Within r²SCAN, an In-for-Zn substitution in Li2Pd4ZnSn (space group R-3m) (1 in 4) is found to have a substitutional energy of -0.2 eV.

Sc4Ir7Si6 (space group Im-3m) was studied in r2SCAN+D3(BJ)-ATM+SOC, where its electronic DOS in a window of about ±0.4 eV centered on the Fermi energy equals 0.424 states/eV per atom.

Within PW91, a wurtzite CdTe(10-10) slab (space group P63mc) (4.0 Å film) (remark: doubtful: it includes the strain energy of another functional's geometry) is found to have a surface energy per unit area of 0.2 J/m2.

A Ga-for-Mn substitution in MnZrO3 (space group R3c) (1 in 8) was studied in PBE, where its substitutional energy equals 1.4 eV.

Within PBE+D3(BJ), an isolated sheet of TaMoSe4 (space group Pmmn) (2 layers) is found to have a work function φ of 5.4 eV.

Within MACE-MPA-0 (machine-learned potential), NbTaTi2O8 (space group C2/m) (remark: doubtful: the cell and its end members may not have kept one structure) is found to have a NbTi3O8–NbTa3O8 mixing energy (C2/m endmembers as reference) of -23.93 meV per atom.

Within LDA, a Li2ZnGe(110) slab (space group F-43m) (10.8 Å film) is found to have a work function φ of 3.2 eV.

In experiments on Cu (Fm-3m), the mean surface energy is 1.7 J/m² (approximate, solid-vapour). Within PBEsol, a hcp Cu(0001) slab (space group P63/mmc) (22.7 Å film) is found to have a surface energy per unit area of 1.6 J/m2.